Computed values

Crystal  Space group  System  Theory  Result
orthorhombic Ca-Au-Zn compound Ca₂AuZn₅  Cmcm  -  r²SCAN  calculated band gap 0.0 eV
trigonal cerium aluminum silicide (Ce₃Al₄Si₆)  P-3m1  (10-15) slab  r²SCAN  vacuum work function 4.0 eV